Computed values

TeO2 (space group Fdd2); DFT (PBEsol) (remark: doubtful: it relaxed to a cell whose proportions differ from the given one's by over 8%); static dielectric constant 18.4; vs experiment: TeO2 (P41212): static permittivity 23.44 (single crystal)
MoVFeAl (space group P4mm, tetragonal), with the lattice vectors of MoMnFeAl; WC; net magnetization 0.44 Bohr magnetons per atom
ScMoN3 (space group Cmcm, orthorhombic); r2SCAN meta-GGA (remark: without LO-TO splitting); top zone-centre optical mode 932 cm-1
Heusler ZrNi2In; TM; volume per atom 15.2 Å³ per atom